MgMn3SeSTe2 (Cm) by PBEsol+DMFT => largest lasting moment of a d shell in the paramagnet 4.823 μB, largest instantaneous moment of a d shell 4.841 μB
nickel tantalum fluoride NiTaF6 (Fm-3m), in the PdTaF6 lattice by PBEsol+DMFT => largest lasting moment of a d shell in the paramagnet 0.993 μB, largest instantaneous moment of a d shell 1.002 μB
Mn-V-Co compound Mn14VCo (P4/mmm) by PBEsol+DMFT => largest lasting moment of a d shell in the paramagnet 0.658 μB, largest instantaneous moment of a d shell 2.130 μB, mass enhancement of the quasiparticles 1.693
Mn-Pt compound Mn5Pt (Cmmm), +2.25% shear deformation between [001] and [100] by PBEsol+DMFT => largest lasting moment of a d shell in the paramagnet 1.995 μB, largest instantaneous moment of a d shell 2.741 μB, mass enhancement of the quasiparticles 3.189